Ta (tantalum) (Im-3m, cubic) (in shear on (110) along [001], other stresses relaxed) was studied in r2SCAN meta-GGA (remark: past the first instability in r2SCAN), where its bond length d of the most stretched Ta–Ta pair at a shear strain of 38.5% equals 3.530 Å.
the reaction AlH(CH3)I* → AlH(CH3)* + I* on Al-terminated γ-TiAl(110) was studied in harmonic transition-state theory on optB88-vdW//rev-vdW-DF2 (remark: the same calculation in rev-vdW-DF2 missed its lab check on barriers), where its log10(k<sub>1</sub>/s⁻¹), forward step, T = 200 °C equals 11.8, its log10(k<sub>1</sub>/s⁻¹), forward step, T = 300 °C equals 11.9, its log10(k<sub>1</sub>/s⁻¹), forward step, T = 400 °C equals 11.9, its common logarithm of the rate constant of the back reaction in s⁻¹ per site, at 300 °C and unit coverages equals 12.0 and its log10 of the reaction probability per incident gas molecule at 300 °C equals 0.0.
Within transition-state theory on r²SCAN+rVV10, the reaction O-H* + Ru(tmm)(CO)3 → O-Ru(CO)3(tmm·H)* (Ru(tmm)(CO)3 = tricarbonyl(trimethylenemethane)ruthenium) at a full inhibitor layer of bis(dimethylamino)dimethylsilane (bound by SiMe2(NMe2)2 + H* → SiC4H12N* + C2H7N; 2.0 per nm²), less one molecule per cell, on a-TiO<sub>2</sub> (4.1 OH/nm²) (1.46 nm² cell, gas at 10 Pa) (remark: not checked against measurements; one patch of a glass that a learned potential made; the product can fall back, so it assumes a further step that takes 1 s; with estimated vibrations) is found to have a log10(net TOF / s⁻¹) at 150 °C, without competing reactions of -6.6, a log10(net TOF / s⁻¹) at 250 °C, without competing reactions of -7.7 and a log10(net TOF / s⁻¹) at 350 °C, without competing reactions of -8.7.
A substitutional gallium atom adjacent to a substitutional carbon atom in diamond cubic silicon (Fd-3m, cubic) (in its lowest form at each charge) was studied in HSE06 hybrid DFT, where its lowest principal elastic dipole moment at charge -1 and E<sub>F</sub> = E<sub>v</sub> (positive sign: defect expands the lattice) equals -13.6 eV, its second-largest principal value of the elastic dipole tensor P<sub>ij</sub> at q = -1 with the Fermi level at the valence band edge (positive sign for expansion) equals -13.6 eV and its largest eigenvalue of the defect force-dipole tensor at charge -1, with the Fermi level at the valence band edge (positive when the defect expands the lattice) equals -12.4 eV.